Calculated properties

r²SCAN (VASP) run on Ge [Fd-3m], interstitial Ni at the coherent twin boundary on (111), charge 0 finished: Bader charge of Ni (on the lowest site in the fault) = -0.1 e, shortest Ni-Ge distance (on the lowest site in the fault) = 2.322 Å, Bader charge of Ni (far from the fault) = -0.1 e, shortest Ni-Ge distance (far from the fault) = 2.407 Å, relaxation volume (far from the fault) = 7.5 Å³
DFT (r2SCAN) run on InP [F-43m], in tension along [210], other stresses relaxed (remark: this method missed its lab check) finished: ideal tensile strength (first peak of the true stress) = 12.5 GPa, ratio of the ideal strength to the Young's modulus = 0.162
RPBE//r²SCAN+rVV10 run on Mo(110) whose terrace holds 3.6 F atoms per nm², etch step *MoF2 + *F → MoF3(g) (the Mo is an adatom, and takes F from the terrace), in-plane supercell area: 1.12 nm2 (remark: not checked against measurements; a structure isn't fully relaxed; its electronic state is in doubt) finished: reverse barrier (from the adsorbed products) = 0.11 eV
r²SCAN+rVV10 run on OH-terminated amorphous SiO2 (4.1 OH nm⁻²), reaction O-H* + MoO2Cl2 → O-MoO2Cl* + HCl at a full inhibitor layer of acetic acid (bound by AcOH + OH* → C2H3O2* + H2O; 3.4 per nm²), less one molecule per cell,, 1.45 nm² periodic slab model (remark: not checked against measurements; one patch of a glass that a learned potential made; the separated products may be too high; the slab has a lower form) finished: reaction energy (from the separated reactants to the separated products) = 0.05 eV
ωB97M-V/SMD//B3LYP-D4 run on the third transition state in the aqueous cleavage of the Si-N bond of Si(NH2)3-N(SiH3)2 (a cluster model of silicon nitride) by HF with HCl, 3 further explicit waters, etchant at 1 mol/L, its parts already together, associative path; at this point: H transfer finished: Si-N Wiberg bond order (bond to the leaving group) = 0.73, intrinsic atomic orbital charge on the central Si = 1.76 e, intrinsic atomic orbital charge on the leaving N = -1.33 e
DFT (r2SCAN) run on a-InGaZnO (In:Ga:Zn = 2:1:1), O atom (bonded to 2 In and 2 Ga; 3.13 Å from the defect) at an O vacancy (charge +2; the missing O was bonded to 2 In, 1 Ga and 1 Zn; nearest metals In at 2.1 Å, Zn at 2.4 Å, Ga at 2.4 Å, In at 2.7 Å and In at 3.5 Å) (remark: not checked against measurements; a learned potential made the glass; the structure isn't a minimum in HSE06; without the cell's charged background, about 0.2 eV higher per unit of positive charge; with the core hole its sign may differ) finished: initial-state O 1s binding-energy shift (relative to its element's mean in the defect-free film) = 0.44 eV, initial-state O 1s binding-energy shift (relative to the same atom without the defect) = 0.12 eV
ωB97M-V//ωB97X-D3(BJ) run on gaseous Se(NH2)(OiPr), name: amido(isopropoxo)selenium (remark: the ion is at best metastable) finished: change in the cation's energy on relaxing from the neutral's geometry = -0.64 eV
rev-vdW-DF2 run on SiBr2I2* → SiBrI2* + Br* on the Si-terminated tetragonal MoSi2(112) surface (remark: this method missed its lab check; an adsorbate has partly split; the barrier may be far too high, as the path may not begin at the reactant's lowest pose; the saddle is mainly another motion than the bond's breaking) finished: activation barrier from the adsorbed reactant = 1.36 eV
r²SCAN+rVV10 run on Si(111) covered by 1 ML H (one per top Si atom), etch step (*Si)GeBr3 + H(g) → *Si• + GeHBr3(g) (H• breaking the last Ge-Si back bond, from the Ge side), in-plane supercell area: 1.15 nm2 finished: zero-point correction to the adsorption energy before reaction = 0.03 eV, zero-point correction to the reaction energy (from the separated reactants to the separated products) = 0.19 eV
r²SCAN-D4//ωB97X-D3(BJ) run on reaction CF3CH2CF3(g) → CF3CHCF3(g) + H(g), parent molecule: 1,1,1,3,3,3-hexafluoropropane (remark: not checked against measurements) finished: bond dissociation energy at 0 K = 4.23 eV
scalar-relativistic MP2 run on neutral F atom interacting with a neutral W atom in vacuum, lowest-energy electronic solution found, vs. two non-interacting atoms (remark: not checked against measurements) finished: interaction energy (0.6 Å apart) = 520.0 eV, interaction energy (0.7 Å apart) = 286.2 eV
transition-state theory on rev-vdW-DF2//r²SCAN+rVV10 (no better than guessing on published processes) run on bare Ru(0001) versus amorphous SiO2 with 4.1 OH per nm², initial uptake of tricarbonyl(1,3-cyclohexadiene)ruthenium after the inhibitor butylphosphonic acid (100 Pa; a full layer wherever it stays), precursor at 10 Pa (remark: this method missed its lab check on sticking probabilities; first steps on ideal surfaces, not a film's selectivity; one patch of a glass that a learned potential made; the slab has a lower form; this approach missed its lab check on selectivity; uptake on Ru(0001) is rough; uptake on SiO2 is rough) finished: log10 of the uptake rate on Ru(0001) over that on SiO2 (150 °C) = -55.8, log10 of the uptake rate on Ru(0001) over that on SiO2 (250 °C) = -45.9